LDA (CP2K, unrelaxed, basis: double-ζ polarised, grid ry: 600, mesh ang: 28, reach ang: 12, transmission mesh ang: 130) run on a Σ13(510) grain boundary in Cu finished: specific resistance γR = 0.11 fΩ m²